Simulation summary

SG4 gives BaCu3Pd2 [P6/mmm] a volume of 17.1 Å^3/atom.

DFT-PBEsol gives AsLuO6Sr2 [Fm-3m] a heat of formation of -2.72 eV/atom.

TM predicts that AgAlGeS4 [I-4] has a heat of formation of -0.61 eV/atom.

DFT-PBEsol gives CuMoNi [I4mm] an elastic Debye temperature θD of 456.1 K.

r2SCAN+rVV10 predicts that PbS4Sn [P3m1] (2:2 superlattice) has a volume of 23.8 Å^3/atom.

DFT (r2SCAN) predicts that Cd2MgS2Se [I-4m2] (biaxially strained by +2.4% in the (001) plane) has a volume of 25.7 Å^3/atom.

SevenNet-l3i5 (machine-learned potential) predicts that AuGaZr [F-43m] (+0.75% [001] uniaxial strain) has an elastic strain energy of 0.248 meV atom⁻¹ and a uniaxial stress (tension positive) of 0.500 GPa.

DFT-PBEsol gives ordered Ta0.5Nb0.5Ru [P4/mmm] a lattice parameter a of 3.028 Å, a lattice parameter c of 6.786 Å, a theoretical density of 12.70 g/cm³ and an average nearest-neighbour interatomic distance of 2.697 Å.

DFT (r2SCAN) predicts that CaGe4O9 [C2] (biaxially strained by +1% in the (010) plane) (remark: without LO-TO splitting) has a top zone-centre optical mode of 897 cm^-1.

DFT (LDA) gives AsGa2PSe6Te2 [P1] (remark: doubtful: it includes the strain energy of another functional's geometry) a heat of formation of -0.14 eV/atom.

hybrid DFT (HSE06) predicts that InGa3Sb2As2 [Pmm2] has a heat of formation of -0.30 eV/atom.

DFT-PBEsol gives CHf2N2Nb [Imm2] a K0 of 281 GPa.

DFT (r2SCAN) gives LaNiCuGa [R3m] a ρ0λ within the basal plane of 10.30 10⁻¹⁶ Ω m² and a c-axis resistivity scaling figure of merit (ρ0λ) of 28.95 10⁻¹⁶ Ω m².

LAK predicts that SSb2Sn2Te4 [P-3m1] has a conduction-band effective mass of 0.13 m_0.

PET-OMat-S (machine-learned potential) predicts that V3Al [P4/mmm] has a volume of 14.0 Å^3/atom.

DFT (r2SCAN) predicts that Cl4Tl2Yb [I4/mmm] (with the lattice vectors of Cs2YbCl4) (remark: doubtful: the gap is so narrow that the bands may be crossed or inverted) has a calculated E_gap of 0.11 eV.

PET-OMAD-S (machine-learned potential) predicts that AuGaSe2 [P42/m] has a lowest Γ-point phonon frequency excluding acoustic modes (imaginary reported as negative) of 46.75 cm^-1.

hybrid DFT (HSE06) predicts that AgAsHgO4 [I-4] has a calculated lowest direct bandgap of 2.238 eV.

DFT (LDA) gives CdHgSeTe [R3m] a lowest Γ-point phonon frequency excluding acoustic modes (imaginary reported as negative) of 20.50 cm^-1.

DFT (LDA) gives AlAs2In3N2 [R3m] a density of states N(E) averaged over approximately EF ± 0.2 eV of 0.096 states/eV per atom.

r2SCAN+rVV10 predicts that Nb5S12TaZr2 [P1] (remark: doubtful: it includes the strain energy of another functional's geometry) has a heat of formation of -1.36 eV/atom.

DFT-PBEsol gives I6Rb2Zr [Fm-3m] a Poisson's ratio (Voigt–Reuss–Hill average) of 0.292, an isotropic aggregate VP of 2.059 km/s, a transverse wave speed cT in a polycrystalline solid of 1.117 km/s and an elastic Debye temperature θD of 107.1 K.

DFT-PBEsol gives In4AlP5 [R3m] a K0 of 70 GPa.

DFT-PBEsol predicts that CdFe9Zn2 [Cmmm] (remark: doubtful) has a magnetization M of 0.79 Bohr magnetons per atom.